Computed values

* polar o-Hf0.5Zr0.5O2 with 6.25% of the cations replaced by Ge, (001)-oriented film at -1% biaxial strain, single Hf15Zr15Ge2O64 special quasirandom structure, lowest unconstrained polarization-switching path found for 32 formula units: r2SCAN+rVV10 VTS per cation 33.06 Å³, calculated band-gap energy (at the transition state) 4.53 eV
* co-substituted orthorhombic HfO2 (space group Pbcn, No. 60) with cation-site occupancies of 6.25% Y and 6.25% Sc and 3.12% of the O sublattice unoccupied to balance the charge, σ = 0, single SQS configuration, Hf28Y2Sc2O62: r2SCAN+rVV10 crystal volume per cation-sublattice site 36.32 Å³